Calculated properties

With r²SCAN+SOC, we obtain for orthorhombic AlPtSc (001) (Pnma) (11.3 Å film) a density of electronic states g(E) within roughly 0.2 eV on either side of the Fermi level of 0.567 states/eV per atom.
Calculations on a neutral Ge-on-Ga antisite in ZnGa2GeO6 (P-3m1) (40-atom cell, from the pure elements) with r²SCAN+D3(BJ) yield an E_f of 1.97 eV.
With HISS+SOC, we obtain for monoclinic TiWO4 (001) (P21) (10.1 Å film) (remark: doubtful: it includes the strain energy of another functional's geometry) a surface energy γ of 1.33 J m-2.
Calculations on orthorhombic CoMnB2 (010) (Pmc21) (4.0 Å film) with r²SCAN yield a magnetic moment per atom of 1.02 μB per atom.